Computed values

[DFT-r2SCAN] amorphous Ga-Zn oxide (Ga:Zn = 5:1), O atom (bonded to 2 Ga and 1 Zn; 3.93 Å from the defect) at an O vacancy (charge 0; the missing O was bonded to 3 Ga; nearest metals Ga at 1.6 Å, Ga at 1.6 Å, Ga at 2.9 Å, Zn at 3.7 Å and Ga at 3.7 Å) (remark: not checked against measurements; a learned potential made the glass; with the core hole its sign may differ): initial-state ΔBE(O 1s) vs. the O mean in the defect-free film = -0.24 eV, initial-state contribution to the O 1s binding energy shift, referenced to the same atom with no defect present = 0.05 eV
[PBEsol ΔSCF on HSE06 geometries] SiO2 on (001) silicon, Si atom (bonded to 1 C at 1.86 Å and 3 Si at 2.33 to 2.40 Å; bonded to the added C; 0.7 Å into the Si from the interface) at a Si dangling bond (backed by three Si, a model of the Pb1 centre) with added CH3 (charge 0; 0.5 Å into the amorphous SiO2 from the interface) in a stack (remark: atoms' shifts narrowly missed their lab check; one small model of the interface; the frozen core made Si's shifts 12% too large in test molecules): binding-energy shift of the Si 2p photoemission line from its mean position in the defect-free Si interior = 0.04 eV, initial-state contribution to the Si 2p core-level shift relative to the mean line position inside the defect-free Si = -0.30 eV, final-state shift ΔEFS(Si 2p) from the mean line inside defect-free Si = 0.34 eV